Computed values

Formula & Theory & Remark & Result \\
\hline
dissociation of adsorbed HCHO into adsorbed HCO and H on Ru(0001) & harmonic transition-state theory on RPBE//rev-vdW-DF2 & - & lg(k$_{fwd}$/s⁻¹) at 200 °C 13.0; lg(k$_{fwd}$/s⁻¹) at 300 °C 13.1; lg(k$_{fwd}$/s⁻¹) at 400 °C 13.1; log10 of the reverse rate constant in s⁻¹ at 300 °C, per site at unit coverages 8.5; log10 of the reactive sticking coefficient at 300 °C -0.1 \\
reaction Al(C$_{2}$H$_{5}$)$_{3}$* + ScI$_{3}$* → Al(C$_{2}$H$_{5}$)$_{3}$I* + ScI$_{2}$* on the Al/Sc-terminated Al$_{3}$Sc(111) surface & harmonic transition-state theory on r²SCAN+rVV10//rev-vdW-DF2 & the same calculation in rev-vdW-DF2 missed its lab check on barriers & log10 of the forward rate constant in site⁻¹ s⁻¹ at 200 °C and unit coverages -2.2; log10 of the forward rate constant in site⁻¹ s⁻¹ at 300 °C and unit coverages 0.5; log10 of the forward rate constant in site⁻¹ s⁻¹ at 400 °C and unit coverages 2.3; log10 of the reverse rate constant in s⁻¹ at 300 °C, per site at unit coverages 9.5 \\
transfer of one hydrogen atom from adsorbed Mo(NH$_{2}$)F$_{3}$ to the Mo/N-terminated β-Mo$_{2}$N(001) surface to leave adsorbed Mo(NH)F$_{3}$ & harmonic transition-state theory on rev-vdW-DF2 & this method missed its lab check on barriers; the program warned about an electronic state & lg(k$_{fwd}$/s⁻¹) at 200 °C 3.0; lg(k$_{fwd}$/s⁻¹) at 300 °C 4.8; lg(k$_{fwd}$/s⁻¹) at 400 °C 6.1; log10 of the reverse rate constant in s⁻¹ at 300 °C, per site at unit coverages 1.5 \\
the reaction MoN* → Mo* + N* on Mo(111) & harmonic transition-state theory on r²SCAN+rVV10//rev-vdW-DF2 & the same calculation in rev-vdW-DF2 missed its lab check on barriers & lg(k$_{fwd}$/s⁻¹) at 200 °C 3.8; lg(k$_{fwd}$/s⁻¹) at 300 °C 5.4; lg(k$_{fwd}$/s⁻¹) at 400 °C 6.5; log10 of the reverse rate constant in s⁻¹ at 300 °C, per site at unit coverages 3.1 \\
dissociation of adsorbed CH$_{3}$CH(CH$_{2}$)OH into adsorbed CH$_{3}$CH(CH)OH and H on Rh(111) & harmonic transition-state theory on optB88-vdW//rev-vdW-DF2 & the same calculation in rev-vdW-DF2 missed its lab check on barriers & lg(k$_{fwd}$/s⁻¹) at 200 °C 9.1; lg(k$_{fwd}$/s⁻¹) at 300 °C 9.8; lg(k$_{fwd}$/s⁻¹) at 400 °C 10.2; log10 of the reverse rate constant in s⁻¹ at 300 °C, per site at unit coverages 8.0 \\
dissociation of adsorbed AlH(CH$_{3}$)$_{2}$F into adsorbed AlH(CH$_{3}$)F and CH$_{3}$ on the Al-terminated Al$_{3}$Ti(110) surface & harmonic transition-state theory on rev-vdW-DF2 & this method missed its lab check on barriers & lg(k$_{fwd}$/s⁻¹) at 200 °C 8.8; lg(k$_{fwd}$/s⁻¹) at 300 °C 9.2; lg(k$_{fwd}$/s⁻¹) at 400 °C 9.5; log10 of the reverse rate constant in s⁻¹ at 300 °C, per site at unit coverages 8.7 \\
step in which adsorbed HCOOH and adsorbed F react to give adsorbed HCOO and adsorbed HF on Ir(111) & harmonic transition-state theory on RPBE//rev-vdW-DF2 & a lower minimum lies just before the saddle & log10 of the forward rate constant in site⁻¹ s⁻¹ at 200 °C and unit coverages 13.0; log10 of the forward rate constant in site⁻¹ s⁻¹ at 300 °C and unit coverages 12.9; log10 of the forward rate constant in site⁻¹ s⁻¹ at 400 °C and unit coverages 12.7 \\
reaction Ti(N(CH3)2)Cl* → TiCl* + N(CH3)2* on Si-terminated C49-TiSi2(021) (axes a < c < b) & harmonic transition-state theory on RPBE//rev-vdW-DF2 & - & lg(k$_{fwd}$/s⁻¹) at 200 °C 13.0; lg(k$_{fwd}$/s⁻¹) at 300 °C 13.1; lg(k$_{fwd}$/s⁻¹) at 400 °C 13.1; log10 of the reverse rate constant in s⁻¹ at 300 °C, per site at unit coverages 11.3 \\
the reaction CH3C(CH2)NCCHN* → CH2C(CH2)NCCHN* + H* on Ni-terminated δ-Ni2Si(100) (axes b < a < c) & harmonic transition-state theory on optB88-vdW//rev-vdW-DF2 & the same calculation in rev-vdW-DF2 missed its lab check on barriers & lg(k$_{fwd}$/s⁻¹) at 200 °C 5.1; lg(k$_{fwd}$/s⁻¹) at 300 °C 6.4; lg(k$_{fwd}$/s⁻¹) at 400 °C 7.3; log10 of the reverse rate constant in s⁻¹ at 300 °C, per site at unit coverages 8.4 \\
SiHF$_{3}$* dissociation to SiF$_{3}$* and H* on Mo/Si-terminated t-MoSi$_{2}$(110) & harmonic transition-state theory on optB88-vdW//rev-vdW-DF2 & the same calculation in rev-vdW-DF2 missed its lab check on barriers; it probably has a faster way to split; DFT didn't follow the whole path; an earlier saddle may be higher & lg(k$_{fwd}$/s⁻¹) at 200 °C 3.3; lg(k$_{fwd}$/s⁻¹) at 300 °C 4.9; lg(k$_{fwd}$/s⁻¹) at 400 °C 6.1; log10 of the reverse rate constant in s⁻¹ at 300 °C, per site at unit coverages 2.5; log10 of the reactive sticking coefficient at 300 °C -2.0 \\
elementary step CF$_{3}$C(O)$_{2}$CHC(O)O* + * → CF$_{3}$C(O)O* + CHC(O)O* on Cu(111) & harmonic transition-state theory on optB88-vdW//rev-vdW-DF2 & the same calculation in rev-vdW-DF2 missed its lab check on barriers & lg(k$_{fwd}$/s⁻¹) at 200 °C 6.9; lg(k$_{fwd}$/s⁻¹) at 300 °C 8.1; lg(k$_{fwd}$/s⁻¹) at 400 °C 9.0; log10 of the reverse rate constant in s⁻¹ at 300 °C, per site at unit coverages 2.8 \\
the reaction CH2CNHCH2* → CH2CNHCH* + H* on Co(0001) & harmonic transition-state theory on r²SCAN+rVV10//rev-vdW-DF2 & the same calculation in rev-vdW-DF2 missed its lab check on barriers & lg(k$_{fwd}$/s⁻¹) at 200 °C 9.4; lg(k$_{fwd}$/s⁻¹) at 300 °C 10.1; lg(k$_{fwd}$/s⁻¹) at 400 °C 10.5; log10 of the reverse rate constant in s⁻¹ at 300 °C, per site at unit coverages 8.0 \\
surface reaction Hf(N(CH$_{3}$)$_{2}$)(NH$_{3}$)(ads) → Hf(NH$_{3}$)(ads) + N(CH$_{3}$)$_{2}$(ads) on HfN(100), Hf/N-terminated & harmonic transition-state theory on rev-vdW-DF2 & this method missed its lab check on barriers; the program warned about an electronic state & lg(k$_{fwd}$/s⁻¹) at 200 °C -1.3; lg(k$_{fwd}$/s⁻¹) at 300 °C 1.2; lg(k$_{fwd}$/s⁻¹) at 400 °C 3.0; log10 of the reverse rate constant in s⁻¹ at 300 °C, per site at unit coverages 8.5 \\
the reaction Ti(CH3CH(CH3)O)N* + H* → TiN* + CH3CH(CH3)OH* on N/Ti-terminated TiN(100) & harmonic transition-state theory on rev-vdW-DF2 & this method missed its lab check on barriers; the saddle is only one stage's, and another may be higher; DFT didn't follow the whole path & log10 of the forward rate constant in site⁻¹ s⁻¹ at 200 °C and unit coverages -6.7; log10 of the forward rate constant in site⁻¹ s⁻¹ at 300 °C and unit coverages -3.1; log10 of the forward rate constant in site⁻¹ s⁻¹ at 400 °C and unit coverages -0.5; log10 of the reverse rate constant in s⁻¹ at 300 °C, per site at unit coverages 9.9 \\